Computed values

Formula & Case & Functional & Remark & Total arsenic spin population [electrons] & Total gallium spin population [electrons] \\
\hline
GaAs & As_{Ga}-Ga_{As}, +1 charge state, S = 1/2, symmetry close to Cs & PBEsol on HSE06 geometries & probably depends on the cell's size; sensitive to the k-mesh & 0.53 & 0.47 \\